Task: estimate the r²SCAN result for Ba$_4$PdSb$_2$ (space group I-42d, no. 122).
Answer: bulk modulus K 27 GPa

Q: What does GGA-PBEsol give for MgRu$_2$B$_2$ (space group P4/mbm, no. 127)?
A: The bulk modulus K is 240 GPa.

Q: What does r²SCAN give for Ca2Pd6B (space group Fm-3m)?
A: The bulk modulus K is 125 GPa.

Q: What does r2SCAN+rVV10 give for LiRaN (space group Pnma)?
A: The bulk modulus K is 41 GPa.